Simulation summary

| formula | space group | theory | remark | result |
|---|---|---|---|---|
| Ta3Zn3N | Fd-3m | DFT (r2SCAN) | metallic, and in good metals electrons carry most of the heat | Pugh's ratio B/G 1.69; longitudinal sound velocity 5.30 km s⁻¹; sound velocity v$_{T}$ (shear mode) 3.05 km s⁻¹; Debye velocity 3.39 km s⁻¹; T$_{D}$ 420 K; minimum lattice thermal conductivity 1.1 W m-1 K-1 |
| NaPdUS3 | Cmcm | DFT (r2SCAN) | - | average volume per atom 21.6 Å³/atom |
| Cr$_{3}$Mn$_{2}$V | No. 8 | DFT (r2SCAN) | - | average net Bader charge per V atom 0.48 e; average net Bader charge per Cr atom 0.00 e; average net Bader charge per Mn atom -0.24 e |
| C$_{26}$H$_{22}$N$_{6}$ | No. 2 | r2SCAN+rVV10 shifted to the HSE06 gap | - | refractive index in the long-wavelength limit 1.91; optical permittivity ε$_{opt}$ 3.66; real refractive index (589 nm) 2.03; optical anisotropy Δn in the long-wavelength limit 0.410; optical anisotropy Δn (589 nm) 0.549; Abbe's number 7.6 |
| Te$_{2}$TlTm | No. 166 | r2SCAN+rVV10 shifted to the HSE06 gap | - | refractive index in the long-wavelength limit 2.97; optical permittivity ε$_{opt}$ 8.80; real refractive index (589 nm) 3.37; optical anisotropy Δn in the long-wavelength limit 0.096; optical anisotropy Δn (589 nm) 0.103; optical absorption edge at 1 μm⁻¹ (direct transitions only) 2.59 eV |
| Br$_{10}$FeY$_{6}$ | No. 2 | r2SCAN+rVV10 | - | EFG V$_{zz}$ (Fe) -10.4 ×10²¹ V/m²; quadrupole asymmetry parameter for iron 0.12 |
| P$_{3}$SSc$_{4}$ | No. 65 | DFT (r2SCAN) | - | average volume per atom 18.5 Å³/atom |
| Sr2Pd3GaGe4 | P-4m2 | DFT (r2SCAN) | - | imaginary part of the interband dielectric function at 0.5 eV 79; imaginary part of the interband dielectric function at 0.75 eV 47; imaginary part of the interband dielectric function at 1 eV 27; imaginary part of the interband dielectric function at 1.25 eV 22; imaginary part of the interband dielectric function at 1.5 eV 18; imaginary part of the interband dielectric function at 2 eV 14 |
| C$_{6}$H$_{18}$F$_{4}$GeP$_{2}$ | No. 14 | r2SCAN+rVV10 shifted to the HSE06 gap | - | optical absorption edge at 1 μm⁻¹ (direct transitions only) 6.98 eV; calculated absorption onset relative to the band gap 0.13 eV; optical absorption edge at 10 μm⁻¹ (direct transitions only) 7.09 eV; direct absorption coefficient at 589 nm 0.00 per μm; limiting efficiency of a 0.5-micrometre-thick solar cell based on the direct absorption spectrum 0.0 % |
| GaO$_{6}$TlZn$_{3}$ | No. 160 | DFT (r2SCAN) | - | average volume per atom 12.1 Å³/atom |
| Lu7Pd2Te2 | Imm2 | DFT (r2SCAN) | - | formation energy -0.88 eV/atom |
| O$_{7}$V$_{2}$Yb$_{2}$ | No. 227 | r2SCAN+U | - | local magnetic moment on Yb 0.88 Bohr magnetons; local magnetic moment on V -0.82 Bohr magnetons |